First-principles data

- the reaction Mo((CH3)3CN)2(N(CH3)2)2* → Mo((CH3)3CN)(N(CH3)2)2* + (CH3)3CN* on Mo(110) precovered with 1.7 N(CH3)2 per nm², 1.75 nm² cell: harmonic transition-state theory on RPBE//rev-vdW-DF2 (remark: may be too fast, as any rise to the separated fragments isn't counted; the reactant is unbound in this method, so this means little) log10 of the forward rate constant in s⁻¹ (200 °C) 8.6, log10 of the forward rate constant in s⁻¹ (300 °C) 9.4, log10 of the forward rate constant in s⁻¹ (400 °C) 10.0
- surface reaction Al(C2H5)2Cl_ads → Al(C2H5)2_ads + Cl_ads on NiAl(110), Al/Ni termination: harmonic transition-state theory on rev-vdW-DF2 (remark: this method missed its lab check on barriers; no saddle was found on the path) log10 of the forward rate constant in s⁻¹ (200 °C) 11.7, log10 of the forward rate constant in s⁻¹ (300 °C) 12.1, log10 of the forward rate constant in s⁻¹ (400 °C) 12.4, log10 of the backward rate constant in s⁻¹ (300 °C, per site at unit coverages) 13.0, log10 of the reaction probability per collision from the gas (300 °C) 0.0
- the reaction Ta((CH3)3CN)N* → TaN* + (CH3)3CN* on N-terminated ε-TaN(10-11): harmonic transition-state theory on r²SCAN+rVV10//rev-vdW-DF2 (remark: the same calculation in rev-vdW-DF2 missed its lab check on barriers; no saddle, and the path may rise further) log10 of the forward rate constant in s⁻¹ (200 °C) -1.7, log10 of the forward rate constant in s⁻¹ (300 °C) 0.7, log10 of the forward rate constant in s⁻¹ (400 °C) 2.4, log10 of the backward rate constant in s⁻¹ (300 °C, per site at unit coverages) -1.0
- decomposition of the TaH adsorbate to Ta and H adatoms on silicon-terminated TaSi2(10-12): harmonic transition-state theory on rev-vdW-DF2 (remark: this method missed its lab check on barriers; the surface itself rearranges) log10 of the forward rate constant in s⁻¹ (200 °C) 7.7, log10 of the forward rate constant in s⁻¹ (300 °C) 8.7, log10 of the forward rate constant in s⁻¹ (400 °C) 9.3
- the reaction CH* + O* → OH* + C* on Ru(10-11): harmonic transition-state theory on r²SCAN+rVV10//rev-vdW-DF2 (remark: the same calculation in rev-vdW-DF2 missed its lab check on barriers) log10 of the forward rate constant in s⁻¹ (200 °C, per site at unit coverages) -6.1, log10 of the forward rate constant in s⁻¹ (300 °C, per site at unit coverages) -2.7, log10 of the forward rate constant in s⁻¹ (400 °C, per site at unit coverages) -0.3, log10 of the backward rate constant in s⁻¹ (300 °C, per site at unit coverages) 0.5
- breakup of the adsorbed acetylacetonate complex Co(CH3C(O)CHC(CH2)O)(acac) into the adsorbates Co(acac) and CH3C(O)CHC(CH2)O on cobalt/silicon-terminated CoSi(100), acac: acetylacetonate: harmonic transition-state theory on optB88-vdW//rev-vdW-DF2 (remark: the same calculation in rev-vdW-DF2 missed its lab check on barriers; DFT didn't follow the whole path) log10 of the forward rate constant in s⁻¹ (200 °C) 3.0, log10 of the forward rate constant in s⁻¹ (300 °C) 4.9, log10 of the forward rate constant in s⁻¹ (400 °C) 6.2, log10 of the backward rate constant in s⁻¹ (300 °C, per site at unit coverages) -1.9
- reaction Ru(acac)2(CO)2* → Ru(acac)2(CO)* + CO* on Al-terminated RuAl(100), acac: acetylacetonate: harmonic transition-state theory on optB88-vdW//rev-vdW-DF2 (remark: the same calculation in rev-vdW-DF2 missed its lab check on barriers; the barrier may be far too high, as the path may not begin at the reactant's lowest pose) log10 of the forward rate constant in s⁻¹ (200 °C) -4.7, log10 of the forward rate constant in s⁻¹ (300 °C) -1.4, log10 of the forward rate constant in s⁻¹ (400 °C) 0.9, log10 of the backward rate constant in s⁻¹ (300 °C, per site at unit coverages) -13.2, log10 of the reaction probability per collision from the gas (300 °C) 0.0
- cyclo[CH(SiH)CHCHCHCH]* → cyclo[CH(Si)CHCHCHCH]* + H* on Ni-terminated δ-Ni2Si(100) (axes b < a < c): harmonic transition-state theory on optB88-vdW//rev-vdW-DF2 (remark: the same calculation in rev-vdW-DF2 missed its lab check on barriers) log10 of the forward rate constant in s⁻¹ (200 °C) 12.9, log10 of the forward rate constant in s⁻¹ (300 °C) 13.0, log10 of the forward rate constant in s⁻¹ (400 °C) 13.1, log10 of the backward rate constant in s⁻¹ (300 °C, per site at unit coverages) 11.5
- the reaction Ir(CO)2* → Ir(CO)* + CO* on Al/Ir-terminated IrAl(110): harmonic transition-state theory on r²SCAN+rVV10//rev-vdW-DF2 (remark: the same calculation in rev-vdW-DF2 missed its lab check on barriers; an earlier saddle may be higher) log10 of the forward rate constant in s⁻¹ (200 °C) 6.9, log10 of the forward rate constant in s⁻¹ (300 °C) 7.8, log10 of the forward rate constant in s⁻¹ (400 °C) 8.5, log10 of the backward rate constant in s⁻¹ (300 °C, per site at unit coverages) 8.0
- the reaction CH2NH* → CH2* + NH* on Si-terminated tetragonal WSi2(112): harmonic transition-state theory on RPBE//rev-vdW-DF2 log10 of the forward rate constant in s⁻¹ (200 °C) -0.8, log10 of the forward rate constant in s⁻¹ (300 °C) 1.7, log10 of the forward rate constant in s⁻¹ (400 °C) 3.5, log10 of the reaction probability per collision from the gas (300 °C) -5.9
- reaction AlH(dmap)* → AlH* + dmap* on Al-terminated θ-CuAl2(001), dmap: 1-dimethylamino-2-propoxide: harmonic transition-state theory on RPBE//rev-vdW-DF2 (remark: DFT didn't follow the whole path) log10 of the forward rate constant in s⁻¹ (200 °C) -1.6, log10 of the forward rate constant in s⁻¹ (300 °C) 0.9, log10 of the forward rate constant in s⁻¹ (400 °C) 2.6, log10 of the backward rate constant in s⁻¹ (300 °C, per site at unit coverages) 3.4
- reaction Ti(cyclo[CCHCHCHCH])(N(CH3)2)3* → Ti(N(CH3)2)3* + cyclo[CCHCHCHCH]* on Si-terminated C49-TiSi2(021) (axes a < c < b): harmonic transition-state theory on optB88-vdW//rev-vdW-DF2 (remark: the same calculation in rev-vdW-DF2 missed its lab check on barriers) log10 of the forward rate constant in s⁻¹ (200 °C) 4.9, log10 of the forward rate constant in s⁻¹ (300 °C) 6.4, log10 of the forward rate constant in s⁻¹ (400 °C) 7.5, log10 of the backward rate constant in s⁻¹ (300 °C, per site at unit coverages) 2.6
- surface reaction CH2NH_ads → CH2_ads + NH_ads over W(110): harmonic transition-state theory on r²SCAN+rVV10//rev-vdW-DF2 (remark: the same calculation in rev-vdW-DF2 missed its lab check on barriers) log10 of the forward rate constant in s⁻¹ (200 °C) 6.5, log10 of the forward rate constant in s⁻¹ (300 °C) 7.7, log10 of the forward rate constant in s⁻¹ (400 °C) 8.5, log10 of the backward rate constant in s⁻¹ (300 °C, per site at unit coverages) -4.7, log10 of the reaction probability per collision from the gas (300 °C) 0.0
- the reaction CHCHCHCHCHC* → CHCHCCHCHC* + H* on Ni(111): harmonic transition-state theory on RPBE//rev-vdW-DF2 log10 of the forward rate constant in s⁻¹ (200 °C) 7.4, log10 of the forward rate constant in s⁻¹ (300 °C) 8.5, log10 of the forward rate constant in s⁻¹ (400 °C) 9.3, log10 of the backward rate constant in s⁻¹ (300 °C, per site at unit coverages) 8.3
- reaction Rh(cod)(Cp)* → Rh(cyclo[CCHCHCHCH])(cod)* + H* on Rh(211), cod: 1,5-cyclooctadiene: harmonic transition-state theory on rev-vdW-DF2 (remark: this method missed its lab check on barriers) log10 of the forward rate constant in s⁻¹ (200 °C) 9.7, log10 of the forward rate constant in s⁻¹ (300 °C) 10.4, log10 of the forward rate constant in s⁻¹ (400 °C) 10.8, log10 of the backward rate constant in s⁻¹ (300 °C, per site at unit coverages) -0.6, log10 of the reaction probability per collision from the gas (300 °C) 0.0
- surface reaction CHNH2_ads → CNH2_ads + H_ads on NiSi(111), Ni/Si termination: harmonic transition-state theory on optB88-vdW//rev-vdW-DF2 (remark: the same calculation in rev-vdW-DF2 missed its lab check on barriers) log10 of the forward rate constant in s⁻¹ (200 °C) 1.7, log10 of the forward rate constant in s⁻¹ (300 °C) 3.9, log10 of the forward rate constant in s⁻¹ (400 °C) 5.5, log10 of the backward rate constant in s⁻¹ (300 °C, per site at unit coverages) 5.7
- CH3C(CH2)OH* → CH3C(CH)OH* + H* on Ir(211): harmonic transition-state theory on rev-vdW-DF2 (remark: this method missed its lab check on barriers) log10 of the forward rate constant in s⁻¹ (200 °C) 11.5, log10 of the forward rate constant in s⁻¹ (300 °C) 11.8, log10 of the forward rate constant in s⁻¹ (400 °C) 12.1, log10 of the backward rate constant in s⁻¹ (300 °C, per site at unit coverages) 6.9, log10 of the reaction probability per collision from the gas (300 °C) 0.0
- surface reaction Co(CH2CCH2)(CO)3_ads → Co(CH2CCH2)(CO)2_ads + CO_ads over Co(0001): harmonic transition-state theory on RPBE//rev-vdW-DF2 log10 of the forward rate constant in s⁻¹ (200 °C) 13.0, log10 of the forward rate constant in s⁻¹ (300 °C) 13.0, log10 of the forward rate constant in s⁻¹ (400 °C) 13.1, log10 of the backward rate constant in s⁻¹ (300 °C, per site at unit coverages) 7.3
- elementary step Al(C2H5)2* + TiCl4* → Al(C2H5)2Cl* + TiCl3* on Al-terminated Al3Ti(110): harmonic transition-state theory on optB88-vdW//rev-vdW-DF2 (remark: the same calculation in rev-vdW-DF2 missed its lab check on barriers) log10 of the forward rate constant in s⁻¹ (200 °C, per site at unit coverages) 7.4, log10 of the forward rate constant in s⁻¹ (300 °C, per site at unit coverages) 8.4, log10 of the forward rate constant in s⁻¹ (400 °C, per site at unit coverages) 9.0, log10 of the backward rate constant in s⁻¹ (300 °C, per site at unit coverages) 10.9
- the reaction Al(N(CH3)2)2F* → Al(N(CH3)2)F* + N(CH3)2* on Al-terminated γ-TiAl(110): harmonic transition-state theory on rev-vdW-DF2 (remark: this method missed its lab check on barriers) log10 of the forward rate constant in s⁻¹ (200 °C) 3.3, log10 of the forward rate constant in s⁻¹ (300 °C) 5.1, log10 of the forward rate constant in s⁻¹ (400 °C) 6.4, log10 of the backward rate constant in s⁻¹ (300 °C, per site at unit coverages) 6.8, log10 of the reaction probability per collision from the gas (300 °C) 0.0
- elementary step MoF6* + H* → MoF5* + HF* on hexagonal MoSi2(10-11) with Si termination: harmonic transition-state theory on rev-vdW-DF2 (remark: this method missed its lab check on barriers; the surface itself rearranges; only an estimate, as no saddle converged) log10 of the forward rate constant in s⁻¹ (200 °C, per site at unit coverages) -1.5, log10 of the forward rate constant in s⁻¹ (300 °C, per site at unit coverages) 1.1, log10 of the forward rate constant in s⁻¹ (400 °C, per site at unit coverages) 3.0, log10 of the backward rate constant in s⁻¹ (300 °C, per site at unit coverages) 5.9
- CH3CHO* -> CH3CO* + H* on IrSi(011) with Si termination, in the b < a < c setting: harmonic transition-state theory on rev-vdW-DF2 (remark: this method missed its lab check on barriers) log10 of the forward rate constant in s⁻¹ (200 °C) 8.4, log10 of the forward rate constant in s⁻¹ (300 °C) 9.2, log10 of the forward rate constant in s⁻¹ (400 °C) 9.8, log10 of the backward rate constant in s⁻¹ (300 °C, per site at unit coverages) 6.9, log10 of the reaction probability per collision from the gas (300 °C) 0.0
- SiHF(ads) → SiF(ads) + H(ads) on Si-terminated CoSi2(111): harmonic transition-state theory on rev-vdW-DF2 (remark: this method missed its lab check on barriers) log10 of the forward rate constant in s⁻¹ (200 °C) 3.8, log10 of the forward rate constant in s⁻¹ (300 °C) 5.5, log10 of the forward rate constant in s⁻¹ (400 °C) 6.6, log10 of the backward rate constant in s⁻¹ (300 °C, per site at unit coverages) 4.8
- the reaction AlI4* → AlI3* + I* on Al/Sc-terminated Al3Sc(111): harmonic transition-state theory on r²SCAN+rVV10//rev-vdW-DF2 (remark: the same calculation in rev-vdW-DF2 missed its lab check on barriers; further bonds break past the saddle) log10 of the forward rate constant in s⁻¹ (200 °C) 10.1, log10 of the forward rate constant in s⁻¹ (300 °C) 10.5, log10 of the forward rate constant in s⁻¹ (400 °C) 10.8, log10 of the backward rate constant in s⁻¹ (300 °C, per site at unit coverages) 0.7